Computed values

Crystal, Space group, System, Method, Remark, Result
W2Mo2SeTe7, "Pm, #6", "Sb substitutional on Te (site 5 of 7), 1/14 substitution", r2SCAN+SOC, -, DOS within ~0.4 eV of EF 0.292 states/eV per atom
AsP (11-20) surface, "R3m, #160", 12.7 Å slab, DFT (LDA), -, IP 5.00 eV
BaCaHfZrO6, "I-4, #82", -, DFT-r2SCAN, doubtful, harmonic average of the effective mass of holes over crystal directions 1.370 m₀
In4P3Sb, "P3m1, #156", "neutral antisite Sb on the In sublattice (site 3 of 4), 32 atoms per supercell", DFT-PBE, -, average outward relaxation of the first-neighbor shell around the defect 0.082 angstrom; greatest distance moved by any host atom 0.123 angstrom
NbMo2WTe8, "Pm, #6", -, PBE+D3(BJ), -, DOS within ~0.4 eV of EF 0.333 states/eV per atom; NbW3Te8–NbMo3Te8 mixing energy (Pm endmembers as reference) -0.818 meV per atom
GePb2, I-4m2, "(100) surface, 7.0 Å film", DFT-r2SCAN, -, DOS within ~0.2 eV of EF 0.241 states/eV per atom
InGaSSe, "P-3m1, #164", "neutral Ga-site vacancy, 32 atoms per supercell", PBE+D3(BJ), -, average outward relaxation of the first-neighbor shell around the defect -0.512 angstrom; greatest distance moved by any host atom 1.207 angstrom
V3RuCo2Si3 (100) surface, "Imm2, #44", 7.7 Å slab, DFT-PBEsol, -, mean nearest-neighbour distance 2.266 angstrom; height difference between the highest and lowest nuclei in the film 6.006 angstrom; shortest interatomic distance 2.166 angstrom
Rh2S3 (rhodium(III) sulfide), -, "(0001) slab, ~8 Å thick, outermost Rh replaced by Ir", DFT-PBE, -, IP 5.26 eV
In2ScAlN4 (010) surface, "Cm, #8", 5.2 Å slab, DFT-r2SCAN, doubtful: it includes the strain energy of another functional's geometry, surface energy 1.63 J/m²
Pb5S3Se2 (11-20) surface, "R-3m, #166", 4.2 Å slab, DFT-PBEsol, -, electron affinity (EA) 3.17 eV
Fe5PtNi4 (110) surface, "P4/mmm, #123", 3.6 Å slab, PET-OMat-S (machine-learned potential), -, surface energy 2.31 J/m²
hexagonal close-packed lithium, -, "neutral vacancy, 48 atoms per supercell", optB88-vdW, -, DOS within ~0.4 eV of EF 0.430 states/eV per atom
TaNbVN3, R3, "Bi substituting for Ta, 1 in 4", DFT-PBE, -, DOS within ~0.4 eV of EF 0.203 states/eV per atom
CaGa2As2, R-3m, "(11-20) surface, 6.1 Å film", DFT-PBE, doubtful, vacuum work function 3.94 eV
Nb4Ag3Al6Si3, "Pmm2, #25", -, PW91, -, calculated band-gap energy 0.00 eV
CoAgAl (11-20) surface, "P3m1, #156", 4.2 Å slab, DFT-r2SCAN, doubtful: it includes the strain energy of another functional's geometry, surface energy 1.39 J/m²
NiBr2, R-3m, "sheet, 2 layers", DFT (LDA), -, highest spin moment of any atom 1.307 Bohr magnetons
NiAs-type nickel(II) telluride, -, "Ga substitutional on Ni, +0.5% (0001) epitaxial strain, dopant fraction 1/16", rev-vdW-DF2, doubtful: it includes the strain energy of another functional's geometry, energy of substitution 0.91 eV
SnSiGe2, "R3m, #160", -, DFT-PBEsol, -, DOS within ~0.4 eV of EF 0.079 states/eV per atom
HfCu, "Pm-3m, #221", -, DFT-PBEsol, -, cell parameter a 3.191 angstrom; D_calc 12.37 g/cm³; mean nearest-neighbour distance 2.764 angstrom; shortest interatomic distance 2.764 angstrom
TaMoC2, "P-6m2, #187", "neutral Mo-site vacancy, 36 atoms per supercell", DFT-r2SCAN, -, DOS within ~0.4 eV of EF 0.427 states/eV per atom
SnSi2Ge3, P3m1, "(11-20) surface, 4.0 Å film, hydrogen-capped", WC, -, IP 4.85 eV
Ta2NbN3, P-62c, "(10-10) surface, 4.5 Å film", DFT-PBEsol, -, vacuum work function 4.42 eV